At the WC level, a 2D sheet of lead(II) selenite (in-plane ε$_{xx}$ = ε$_{yy}$ = +1.5%) shows an electron effective mass of 1.02 mₑ.
At the DFT-LDA level, monoclinic Pb$_{4}$Mg$_{4}$S$_{7}$Se (Cm, no. 8) shows an electron effective mass of 0.75 mₑ.
According to rev-vdW-DF2, orthorhombic ordered Ge$_{0.25}$Si$_{0.75}$O$_{2}$ (Immm, no. 71) has an electron effective mass of 0.44 mₑ.
According to PBE+D3(BJ), ZrPtS4 (P2/m) (-3% biaxial strain in the (100) plane) (remark: doubtful) has an electron effective mass of 0.65 mₑ.
At the vdW-DF-cx level, orthorhombic lithium lanthanum silver oxide LiLa$_{4}$AgO$_{8}$ (Cmmm, no. 65) shows an electron effective mass of 2.27 mₑ.
At the DFT (PBE) level, YScO3 (P63/mmc) (+0.8% uniaxial strain along [1-100]) shows an electron effective mass of 0.93 mₑ.
At the PBE+D4 level, rhombohedral zinc silicon nitride (R3m, no. 160) shows an electron effective mass of 0.27 mₑ.
At the DFT (PBE) level, hexagonal CsSr$_{2}$AsCl$_{2}$ (P$\bar{6}$m2, no. 187) shows an electron effective mass of 0.29 mₑ.
At the WC level, rhombohedral ordered Al$_{1.5}$Ga$_{0.5}$S$_{3}$ (R3, no. 146) shows an electron effective mass of 0.68 mₑ.
According to GLLB-SC, rhombohedral calcium cadmium fluoride CaCdF$_{4}$ (R$\bar{3}$m, no. 166) (under biaxial strain of +1.5% in the (10$\bar{1}$0) plane) has an electron effective mass of 0.70 mₑ.
According to DFT (PBE), orthorhombic ordered Sn$_{0.75}$Si$_{0.25}$O$_{2}$ (Cmmm, no. 65) (at a pressure of 15 GPa) has an electron effective mass of 0.25 mₑ.
At the LAK level, K2CdSiSe4 (I-4) shows an electron effective mass of 0.30 mₑ.
At the DFT (PBE) level, trigonal AlB$_{2}$N$_{2}$P (P3m1, no. 156) shows an electron effective mass of 0.53 mₑ.
At the r²SCAN+D4 level, tetragonal cadmium(II) iodide (P4$_{2}$/nmc, no. 137) (at the lattice parameters of HgI$_{2}$) shows an electron effective mass of 0.26 mₑ.
According to DFT (PBEsol), GeC (P3m1) (-4.5% biaxial strain in the (0001) plane, other dimensions held) has an electron effective mass of 0.65 mₑ.
At the AM05 level, orthorhombic calcium beryllium fluoride Ca$_{3}$BeF$_{8}$ (Cmmm, no. 65) shows an electron effective mass of 0.62 mₑ.
According to GLLB-SC, trigonal ZrSiC$_{2}$ (P3m1, no. 156) (remark: doubtful) has an electron effective mass of 1.05 mₑ.
At the DFT (PBEsol) level, tetragonal ordered Sc$_{0.5}$In$_{0.5}$N (P4/mmm, no. 123) shows an electron effective mass of 0.09 mₑ.
At the rev-vdW-DF2 level, monoclinic zirconium(IV) iodide (P2/c, no. 13) (remark: doubtful) shows an electron effective mass of 2.00 mₑ.
At the r2SCAN meta-GGA level, In5AlAs6 (P-4m2) (at 6 GPa) shows an electron effective mass of 0.06 mₑ.
At the DFT (PBEsol) level, orthorhombic In$_{3}$AlP$_{3}$As (Aem2, no. 39) ([010] axis strained uniaxially by -0.5%) shows an electron effective mass of 0.07 mₑ.
At the MS2 level, monoclinic CSi$_{3}$O$_{8}$ (C2, no. 5) shows an electron effective mass of 0.51 mₑ.
At the TPSS level, monoclinic Ge$_{2}$Bi$_{2}$Se$_{2}$Te$_{3}$ (Cm, no. 8) (remark: doubtful: the gap is so narrow that the bands may be inverted) shows an electron effective mass of 0.13 mₑ.
According to DFT-LDA, hexagonal InGaO$_{3}$ has an electron effective mass of 0.21 mₑ.
At the DFT (PBEsol) level, monoclinic Ga$_{2}$B$_{3}$N$_{3}$P$_{2}$ (Cm, no. 8) (at a pressure of 10 GPa) shows an electron effective mass of 0.40 mₑ.
According to GLLB-SC, monoclinic ordered MoTe$_{0.75}$S$_{1.25}$ (Cm, no. 8) (under biaxial strain of -1.5% in the (100) plane) has an electron effective mass of 0.54 mₑ.
At the LAK level, rhombohedral ordered In$_{0.2}$Al$_{0.8}$N (R3m, no. 160) (at the lattice parameters of InGa$_{4}$N$_{5}$) shows an electron effective mass of 0.29 mₑ.
According to DFT-LDA, hexagonal antimony(III) iodide (P6$_{3}$, no. 173) ([11$\bar{2}$0] axis strained uniaxially by -2.4%) (remark: doubtful) has an electron effective mass of 0.46 mₑ.
When BaTiO3 (P4mm) is measured, the electron mass is 6.5 m_e. According to r2SCAN meta-GGA, cubic barium titanium oxide (Pm$\bar{3}$m, no. 221) has an electron effective mass of 0.64 mₑ.
According to DFT (PBEsol), cubic KSrHfBiO$_{6}$ (F$\bar{4}$3m, no. 216) (under biaxial strain of +0.75% in the (001) plane) (remark: doubtful) has an electron effective mass of 0.36 mₑ.
At the mBJ level, orthorhombic ordered Mg$_{0.5}$Zn$_{0.5}$Se (Cmmm, no. 65) shows an electron effective mass of 0.25 mₑ.
At the r²SCAN+D3(BJ) level, orthorhombic bromine(III) fluoride (Cmc2$_{1}$, no. 36) (under biaxial strain of +1% in the (001) plane) shows an electron effective mass of 1.50 mₑ.